Computed values

| formula | symmetry | system | theory | remark | result | experiment |
|---|---|---|---|---|---|---|
| orthorhombic Al₂S₂BrI | Pmm2 | - | rVV10 | without LO-TO splitting | highest optical phonon frequency at Γ 373 1/cm | - |
| Mg2BrI3 | Pm | +3% uniaxial strain along [010] | MACE-MPA-0+D3(BJ) (machine-learned potential) | without LO-TO splitting | highest optical phonon frequency at Γ 270 1/cm | - |
| orthorhombic Al₃PAs₂ | Imm2 | +3% (001) biaxial strain | HSE06 | - | calculated minimum direct band gap 2.373 eV | - |
| rhombohedral Na₂NiO₂ | R3̄m | - | LDA | - | average DOS within approximately ±0.2 eV of the Fermi level 0.505 states/eV per atom; spin polarisation of the electronic states near the Fermi level 73.81 %; largest on-site spin moment 1.033 μ_B | - |
| AgAuCuZn | Pmmm | on the lattice of RhAuCuZn | PBEsol | - | mean nearest-neighbour (NN) spacing 2.611 Å; ⟨d⟩ from the Ag site to its 12 NNs 2.696 Å | - |
| orthorhombic InAlN₂ | Pmc2₁ | -0.8% (010) biaxial strain | r²SCAN-L | - | calculated minimum direct band gap 1.529 eV | Al0.5In0.5N (alloy, wurtzite, P63mc): optical gap 2.56 eV (film, sputtered on sapphire, degenerate n-type 10^20-10^21 cm-3, Burstein-Moss shifted) |
| Z phase (TaCrN) | - | -1.5% (001) biaxial strain | r2SCAN | - | out-of-plane strain normal to (001) 0.853 % | - |
| Kr | P63/mmc | at 3 GPa | PET-MAD-S 1.6+D3(BJ) (machine-learned potential) | - | volume per atom 32.9 Å3/atom | - |
| tetragonal WCo₃Al₂ | P4/mmm | - | HSE06 | - | minimum optical phonon frequency ω_min at the Γ point (imaginary modes negative) 122.1 1/cm | - |
| SrMg2P2 | P-3m1 | - | r2SCAN | - | directionally averaged lattice thermal conductivity κ_L at 300 K 7.756 W m-1 K-1; lattice thermal conductivity κ_⊥ (normal to c) at 300 K 8.339 W m-1 K-1; c-axis κ_lat at 300 K 6.590 W m-1 K-1; directionally averaged lattice thermal conductivity at 300 K without isotope scattering 7.872 W m-1 K-1 | - |
| MgB2GeO6 | R-3 | - | PBEsol | - | average electron effective mass 1.05 m_0 | - |
| monoclinic TaW₂MoP₄ | C2 | - | SevenNet-0 (machine-learned potential) | - | bulk elastic modulus 217 GPa | - |
| Cr6AlGa2C3 | C2/m | - | MACE-MPA-0 (machine-learned potential) | - | volume per atom 11.1 Å3/atom | - |
| tetragonal SrAuIn₂Ge | I4mm | uniaxial [110] strain of +1% | PBEsol | - | average DOS within approximately ±0.2 eV of the Fermi level 0.268 states/eV per atom; strain-induced change in total energy 0.577 meV atom⁻¹; tension-positive uniaxial stress 0.725 GPa | - |
| monoclinic IrPtAg₂Cu₆ | Pm | - | PET-OMat-S (machine-learned potential) | - | heat of formation 0.06 eV atom⁻¹ | - |
| trigonal Y₂In₃Ga₃N₈ | P3m1 | - | r2SCAN | - | orientationally averaged effective hole mass (harmonic average) 0.468 m_0 | - |